DFT results

Crystal; Symmetry; System; Functional; Remark; Result
CoPtPdCu; P4mm; Fe(Co) defect, substitution level 1/8; DFT (PBEsol); -; "density of states within about 0.4 eV of the Fermi level 0.840 states/eV per atom; spin polarisation near the Fermi level -44.25 %; net spin moment of the cell 21.21 μB; largest spin moment on one atom 3.078 μB"
In₄Ga₂P₅As; Cm; Ge(P) defect (site 2 of 5), substitution level 1/15; GAM; -; substitution energy 1.63 eV
Nb₂Mo₂Co₃; P3m1; -; DFT (r2SCAN); -; bulk modulus 248 GPa
ScTi₄Ir₅ (110) surface; P4/mmm; 8.3 Å thick layer; DFT (r2SCAN); -; surface energy 2.23 J/m2
Sc₂O₂ClBr; Pmm2; -; N12; -; computed smallest direct gap 3.241 eV
CuFeCl₃Br; P1; -; EV93; -; "computed widest gap near the Fermi level 0.649 eV; computed gap between filled and empty levels 0.649 eV"
Zn2MgCdS3Se; Pm; -; DFT (r2SCAN); -; "transverse speed of sound in a polycrystal 2.452 km/s; elastic Debye temperature 290.5 K"
Hf2TaMoSi2; Pmc21; neutral Ta vacancy, 24-atom cell; MS-B86bl; -; density of states within about 0.4 eV of the Fermi level 0.423 states/eV per atom
CrFe2Rh3; Cmmm; (010) surface, 16.8 Å film; DFT (PBEsol); doubtful; net magnetic moment 0.73 μB/atom
YScPt2; P4/mmm; -; DFT (PBEsol); -; computed band gap 0.00 eV
β-MnO2; P42/mnm; neutral O vacancy, 24-atom cell; HSEsol; -; "net spin moment of the cell 0.000 μB; largest spin moment on one atom 3.079 μB"
TaNb₃N₄; Amm2; V(Nb)[0] defect (site 3 of 3), periodic cell with 24 atoms; DFT (PBEsol); -; computed gap between filled and empty levels 0.000 eV